Calculated properties

Cs<sub>2</sub>GaIO<sub>6</sub> (P-3m1, trigonal)
functional: r²SCAN+rVV10
computed minimum vertical gap between the valence and conduction bands: 3.17 eV